* bare (111)-oriented copper surface, C atom (bonded to H, 2 C and Sc, and to Cu of the surface) of intact adsorbed ScCp3, surface coverage 1.14 nm⁻²: RPBE ΔSCF on r²SCAN+rVV10 geometries (remark: its lab check passed, but had no case like this; partly dissociated, with a bond stretched by over 18%) binding energy of the C 1s photoemission line (zero at the Fermi level, calibrated using one measured line) 284.12 eV
* Ge on Si's site near the interface of SiO2 on Si0.75Ge0.25(110) strained to Si, 1.1 Å into the amorphous SiO2 from interface 1, at a site bonded to 4 O, Fermi level at the VBM of Si0.75Ge0.25, against Ge and Si: HISS (remark: one site in one model; not checked against measurements) defect formation energy in charge state 0 4.00 eV